Computed values

| compound | case | functional | result |
|---|---|---|---|
| layered hexagonal (held flat) Al<sub>0.75</sub>Sc<sub>0.25</sub>N with P on 2.08% of the anion sites | σ = 0, single SQS configuration, Al<sub>36</sub>Sc<sub>12</sub>PN<sub>47</sub> | r²SCAN+rVV10 | mean Bader charge of Al 2.51 e; mean Bader charge of Sc 1.87 e; mean Bader charge of N -2.36 e; mean Bader charge of P -2.16 e |
| layered hexagonal phase of AlN containing magnesium at 16.7% and titanium at 16.7% of the cation sites, constrained to stay flat | wz (0001) in-plane lattice, ε<sub>∥</sub> = -1%, 1 SQS, Al<sub>32</sub>Mg<sub>8</sub>Ti<sub>8</sub>N<sub>48</sub> | r²SCAN+rVV10 | mean Bader charge of Al 2.52 e; mean Bader charge of Mg 1.70 e; mean Bader charge of Ti 2.03 e; mean Bader charge of N -2.30 e |
| planar-constrained hexagonal h-Al<sub>0.75</sub>Sc<sub>0.25</sub>N doped with Zr on 6.25% of cation sites and charge-balanced by 2.08% cation vacancies | wz (0001) in-plane lattice, ε<sub>∥</sub> = +2%, 1 SQS, Al<sub>32</sub>Sc<sub>12</sub>Zr<sub>3</sub>N<sub>48</sub> | r²SCAN+rVV10 | mean Bader charge of Al 2.51 e; mean Bader charge of Sc 1.87 e; mean Bader charge of Zr 2.30 e; mean Bader charge of N -2.29 e |
| Be/Ti co-doped zinc-blende AlN (8.33% Be and 8.33% Ti, as fractions of cation sites) | σ = 0, single SQS configuration, Al<sub>40</sub>Be<sub>4</sub>Ti<sub>4</sub>N<sub>48</sub> | r²SCAN+rVV10 | mean Bader charge of Al 2.49 e; mean Bader charge of Ti 2.02 e; mean Bader charge of Be 1.73 e; mean Bader charge of N -2.39 e |